DFT results

Crystal, Symmetry, System, Functional, Remark, Result
triclinic CoMgCl₃I, #1, -, PET-OMat-S (machine-learned potential), -, lowest optical phonon at the zone centre (negative if imaginary) 35.53 cm⁻¹
Ba2PtO2F2, I4/mmm, -2.4% biaxial strain in the (110) plane, r2SCAN, doubtful, energy relative to the unstrained cell 10.28 meV/atom
orthorhombic intermetallic Sc₆Zn₅Al, #65, -, PET-MAD-S 1.6 (machine-learned potential), -, volume 18.7 Å³/atom
Bi2Sb2Se3Te3, R-3m, R-3m order with 20% unlike pairs, r2SCAN+D3(BJ), -, energy of formation -0.27 eV/atom
monoclinic SrCF, #12, -, GW (G₀W₀@HSE06), -, calculated smallest direct gap 6.849 eV
tetragonal intermetallic ScAu₆Zn, #123, -, LDA, -, density of states within about 0.2 eV of the Fermi level 0.440 states/eV per atom
Rb2VBr2I4, I4/mmm, -, r2SCAN, doubtful, mean electron mass 2.82 m_e
hexagonal vanadium ditelluride, #187, -, HSE06, -, calculated band gap 0.48 eV
TiVIr6, P-6m2, at 10 GPa, HSE06, -, density of states within about 0.2 eV of the Fermi level 0.326 states/eV per atom
orthorhombic copper bismuth oxide CuBiO₂, #28, -, rev-vdW-DF2, -, lowest optical phonon at the zone centre (negative if imaginary) -109.1 cm⁻¹
triclinic Pt₂Sn₂S₆TeSe, #1, -, rVV10, -, volume 22.7 Å³/atom
monoclinic hafnium trisulfide, #11, +1% axial strain in the [010] direction, PET-MAD-S 1.6+D3(BJ) (machine-learned potential), -, volume 20.4 Å³/atom